Formula & Space group & Functional & Remark & Formation energy [eV per atom] \\
\hline
Sn$_3$SeS$_5$ & #146 & LDA & doubtful: it includes the strain energy of another functional's geometry & -0.49 \\